First-principles data

Within r2SCAN+rVV10, BaCdGeSe4 (#40) is found to have a ΔE(VB1–VB2) of 0.03 eV.

Within r2SCAN+rVV10, Tl2UOF5 (I4mm) is found to have a total magnetic moment per atom of 0.00 μ_B/atom.

Within r2SCAN+U, RaCeBr4 (C2/c) is found to have a distance to the convex hull of 0.0 meV atom⁻¹ and a density of 5.29 g/cm3.

C26H26F6N8O6Si (#2) was studied in HSE06 hybrid DFT, where its calculated VBM–CBM gap equals 2.90 eV.

Within r2SCAN meta-GGA, LiO6SbTe (#163) is found to have a Sb 5s PDOS per atom integrated over occupied states of 0.7, a Sb 5s-band center vs. VBM (occupied states) of -7.69 eV, a Sb 5p PDOS per atom integrated over occupied states of 1.1, a Sb 5p-band center vs. VBM (occupied states) of -4.28 eV, a Te 5s PDOS per atom integrated over occupied states of 0.7 and a Te 5s-band center vs. VBM (occupied states) of -9.34 eV.

Ru2ZnZr (#123) was studied in r2SCAN meta-GGA, where its distance between the nearest ruthenium and zinc atoms equals 2.71 Å and its distance between the nearest zirconium and ruthenium atoms equals 2.71 Å.

Within r2SCAN meta-GGA, Ta3PtN (P21/m) is found to have an average Bader charge of Ta of 1.07 e, an average Bader charge of Pt of -1.39 e and an average Bader charge of N of -1.83 e.

Within r2SCAN+rVV10, ordered Ga0.5Al0.5Bi (#122) is found to have a CIELAB lightness of 69, an a* value of 5, a yellowness (b*) of 0.00 and a colour coordinate C* (CIELAB) of 5.

C4S6 (P21/c) was studied in r2SCAN+rVV10, where its C 2p PDOS per atom integrated over occupied states equals 3.1, its S 3p PDOS per atom integrated over occupied states equals 3.9 and its S 3p-band center vs. VBM (occupied states) equals -3.82 eV.

Within r2SCAN meta-GGA, ordered Sc2AsTe0.5Se0.5 (#10) is found to have a volume-specific absorption cross-section σ_abs/V of a small sphere in H₂O (400–700 nm) of 12 μm²/μm³ and a volume-specific absorption cross-section σ_abs/V of a small sphere in H₂O (700–1350 nm) of 13 μm²/μm³.

I2Se2Sn3 (#12) was studied in r2SCAN+rVV10, where its average volume per atom equals 34.2 Å3/atom.

Within r2SCAN meta-GGA, AsSiV (#129) is found to have a V 3d PDOS per atom integrated over occupied states of 4.1, a centroid of the occupied V 3d PDOS (E_F = 0) of -2.20 eV, a Si 3p PDOS per atom integrated over occupied states of 2.8, a centroid of the occupied Si 3p PDOS (E_F = 0) of -4.88 eV, an As 4s PDOS per atom integrated over occupied states of 1.7 and a centroid of the occupied As 4s PDOS (E_F = 0) of -11.40 eV.

NdPdTl (#189) was studied in r2SCAN meta-GGA, where its mean Bader basin volume V_Bader of Nd equals 20.6 Å^3, its mean Bader basin volume V_Bader of Pd equals 23.7 Å^3 and its mean Bader basin volume V_Bader of Tl equals 26.4 Å^3.

Within r2SCAN meta-GGA, ThTc4Ge2 (Cmmm) is found to have an interband ε_2 at 0.5 eV of 37, an interband ε_2 at 0.75 eV of 32, an interband ε_2 at 1 eV of 18, an interband ε_2 at 1.25 eV of 17, an interband ε_2 at 1.5 eV of 22 and an interband ε_2 at 2 eV of 27.

Within HSE06 hybrid DFT, Cl7KPu2 (#65) is found to have a calculated smallest valence-to-conduction band separation at the same k-point of 3.53 eV.

Sc6CoGa2 (P-62m) was studied in r2SCAN meta-GGA, where its real part of the relative permittivity at 633 nm equals 0.62 and its imaginary relative permittivity (2nk) at 633 nm equals 17.